Simulation summary

With r²SCAN+rVV10, we obtain for the band of the torsion of OH bonded to Hf (one mode per cell) at the reacting site before the step O-Hf(C5H5)(NMe2)(OH)* + H2O → O-Hf(C5H5)(OH)2* + HNMe2 (earlier: HfCp(NMe2)3 binds at O-H and loses NMe2 as HNMe2, then H2O replaces the grafted group's NMe2 with OH, releasing HNMe2) on SiO2(101) (α-cristobalite, 4.9 single silanols/nm²) (1.6 nm² per periodic cell) (remark: such values missed their lab check in r2SCAN+rVV10; less sure, as it couples to atoms that were held) a harmonic wavenumber of 558 cm-1 and a harmonic wavenumber with D in place of H of 414 cm-1.

Calculations on a gain peak (mostly the antisymmetric deformation of CH3 bonded to Ge) in the infrared difference spectrum (after less before, reacting groups only, field normal to the surface, 20 cm-1 line width) of the step GeH3CH3(g) → GeH2CH3* + H* (at the two atoms of one dimer (bare Si and bare Si)) on clean Si(001)-2×1 (2.4 nm² cell) with r²SCAN+rVV10 (remark: the product may have lower forms) yield a harmonic wavenumber of 1447 cm-1.

Calculations on the band of the symmetric Si-C stretch of CH3 bonded to Ru and Si (one mode per cell) at the reacting site before the step Cl* + SiMe3* → SiMe3Cl (earlier: SiMe3Cl dissociates at its bond to Cl) on clean Ru(0001) (1.0 nm² per periodic cell) with rev-vdW-DF2 (remark: such values missed their lab check in r2SCAN+rVV10) yield a harmonic wavenumber of 559 cm-1.

Calculations on the band of the C-C stretch of CH bonded to two C (mixed with the bend of CH bonded to two C; the highest in wavenumber of 3 such; 2 modes per cell) at the reacting site after the step N-H* + SiPh(OMe)3 → N-SiPh(OMe)2* + MeOH on β-Si3N4(0001) functionalized with NH2 at 6.0/nm² and NH at 6.0/nm² (1.5 nm² per periodic cell) with r²SCAN+rVV10 (remark: such values missed their lab check in r2SCAN+rVV10; the product may have lower forms) yield a harmonic wavenumber (intensity-weighted mean) of 1619 cm-1 and a harmonic wavenumber with D in place of H of 1581 cm-1.

Calculations on the band of the N-H stretch of hydrogen-bonded NH bonded to C and Si (one mode per cell) at the reacting site before the step O-SiH2(NHtBu)* + H2O → O-SiH2(OH)* + tBuNH2 (earlier: SiH2(NHtBu)2 binds at O-H and loses NHtBu as tBuNH2) on amorphous InGaZnO4 with 6.9 OH per nm² (1.2 nm² cell) with r²SCAN+rVV10 (remark: such values missed their lab check in r2SCAN+rVV10; one small patch, and a learned potential made the glass) yield a harmonic wavenumber of 3323 cm-1 and a harmonic wavenumber with D in place of H of 2429 cm-1.

Calculations on a nearest-neighbor N_O–Ge_Zr pair in monoclinic zirconium oxide (charge +4, at a 3-fold site of O, C1 symmetry, local vibrational mode: the highest of 2, mainly a stretch of O-N) with PBEsol at r²SCAN's lattice (remark: its lab check passed, but had no case like this) yield a harmonic wavenumber of 1235 cm-1.

Calculations on a nearest-neighbor Y_Ge–P_Ge pair in alpha-quartz germanium oxide (charge 0, C1 symmetry, local vibrational mode: the 3rd highest of 9, mainly a stretch of O-P) with r2SCAN meta-GGA (remark: its lab check passed, but had no case like this; may lie within the host's longitudinal optical band) yield a harmonic wavenumber of 1037 cm-1.

With rev-vdW-DF2, we obtain for the band of the bend of OH bonded to Hf (one mode per cell) at the reacting site before the step O-H* + O-MoO2Cl* → (O)2MoO2* + HCl (earlier: MoO2Cl2 binds at O-H and loses Cl as HCl) on OH-covered monoclinic HfO2(-111) (2.3 terminal OH nm⁻², 2.3 bridging OH nm⁻²) (1.3 nm² per periodic cell) (remark: such values missed their lab check in r2SCAN+rVV10; other bonds also changed, which the equation doesn't show) a harmonic wavenumber of 671 cm-1.

With DFT (PBEsol), we obtain for the band of the in-plane vibration of H bonded to three Mo (the lower in wavenumber of 2 such; one mode per cell) at the reacting site after the step aniline → NHPh* + H* (aniline dissociates at a bond to H) on bare Mo(110) (1.1 nm² cell) (remark: such values missed their lab check in r2SCAN+rVV10; the product may have lower forms) a harmonic wavenumber of 810 cm-1.

With r²SCAN+rVV10, we obtain for the band of the Mo-Cl stretch of Cl bonded to Mo (mixed with the skeletal bend at Mo bonded to Cl and three O; one mode per cell) at the reacting site after the step O-H* + MoO2Cl2 → O-MoO2Cl* + HCl on (OH + H)/GaAs(110) at full coverage (one OH atop each surface Ga, one H atop each surface As) (1.4 nm² per periodic cell) (remark: the product may have lower forms) a harmonic wavenumber of 446 cm-1 and a harmonic wavenumber with D in place of H of 448 cm-1.

Calculations on a nearest-neighbor V_Al–Si_Al pair in 2H-aluminium nitride (charge -2, C1 symmetry, local vibrational mode: the only one, mainly a stretch of N-Si) with RPBE at r²SCAN's lattice yield a harmonic wavenumber of 973 cm-1.

Calculations on a nearest-neighbor N_P–Mg_Ga pair in cubic gallium(III) phosphide (charge -1, C3v symmetry, local vibrational mode: the 3rd highest of 3, in a phonon gap) with PBEsol at r²SCAN's lattice (remark: its lab check passed, but had no case like this) yield a harmonic wavenumber (64-site cell, one k-point) of 264 cm-1.